Formula	Space group	Functional	Result
Yb₃Ga₄Ge₆	C2/m	r2SCAN	electrons per atom (filled shells, Ga 4p) 2.0; band centre from the Fermi level (filled shells, Ga 4p) -4.22 eV; electrons per atom (filled shells, Ge 4s) 1.2; band centre from the Fermi level (filled shells, Ge 4s) -9.16 eV; electrons per atom (filled shells, Ge 4p) 2.8; band centre from the Fermi level (filled shells, Ge 4p) -3.48 eV
Ag₃Sc₂SnSe₆	C2/m	r2SCAN	electrons per atom (filled shells, Ag 4d) 9.9; band centre from the Fermi level (filled shells, Ag 4d) -3.73 eV; electrons per atom (filled shells, Sc 3d) 1.6; electrons per atom (filled shells, Sn 5s) 1.6; band centre from the Fermi level (filled shells, Sn 5s) -6.42 eV; electrons per atom (filled shells, Sn 5p) 1.9
Ag₂AuBi	Cmcm	r2SCAN	electrons per atom (filled shells, Bi 6p) 3.5; band centre from the Fermi level (filled shells, Bi 6p) -3.44 eV
Sc8Ga2Bi	C2/m	r2SCAN	electrons per atom (filled shells, Bi 6s) 1.7; band centre from the Fermi level (filled shells, Bi 6s) -11.61 eV; electrons per atom (filled shells, Bi 6p) 3.9; band centre from the Fermi level (filled shells, Bi 6p) -3.36 eV